First-principles data

[r²SCAN] BaTaN2 (Cmce, orthorhombic): electric field gradient Vzz at Ba = -12.0 ×10²¹ V/m², EFG asymmetry (Ba) = 0.29, Ba quadrupolar coupling magnitude = 68.7 MHz, highest Ba NQR frequency = 34.9 MHz, electric field gradient Vzz at Ta = -34.5 ×10²¹ V/m², EFG asymmetry (Ta) = 0.03